Formula; Symmetry; Functional; Remark; Result
calcium titanium phosphate; R-3, rhombohedral; r²SCAN; -; average volume per atom 13 Å^3/atom
InB3O6; R-3, rhombohedral; r²SCAN; -; "density ρ 3.55 g/cm³; decomposition energy (negative if stable) 75 meV/atom; cohesive energy of the solid 6.14 eV per atom"
Sr2LaCu3O6; Cmcm; r²SCAN; the magnetic order is undecided; net spin moment 0.2 μ_B/atom
MnAl6C5; P2/c, monoclinic; r²SCAN; -; "maximum local moment m_max 4.12 Bohr magnetons; magnetic polarization J 0.00 T; lowest energy among non-FM spin configurations, referenced to FM -71 meV per magnetic atom"